{"formula": "cubic AuGeZn", "sg": "F-43m", "case": "substitutional Cd on the Au site, sublattice concentration 1/8", "xc": "PBEsol", "remark": "doubtful", "energy of substitution [eV]": 0.98}